Task: estimate the B3LYP-D4/C-PCM result for the WO2(OH)-OWO2OH cluster model of WO3 at the third transition state of tungsten–oxygen bond scission by HF2⁻ in water (6 further explicit waters, etchant at 1 mol/L, a path on which the metal first binds the new group; at this point: W-O breaks).
Answer: W-O distance (bond to the leaving group) 3.114 Å and magnitude of the imaginary frequency 36 cm-1

Q: What does ωB97X-D3(BJ) give for WO(OH)3Cl + H2O → WO(OH)4 + HCl (gas-phase protonolysis)?
A: The W-O distance (new bond in the first product) is 1.90 Å, the W-O Mayer bond order (new bond in the first product) is 1.10, the Hirshfeld charge on the W in the first product is 0.90 e, the H-Cl distance (new bond in the second product) is 1.28 Å and the H-Cl Mayer bond order (new bond in the second product) is 0.99.